compound, space group, theory, remark, excess enthalpy over a mechanical mixture of P-43m NaSc3HgSb4 and P-43m NaSc3HgAs4 [meV atom⁻¹]
NaSc3HgSb3As, R3m, vdW-DF-C09, doubtful: it includes the strain energy of another functional's geometry, -2.529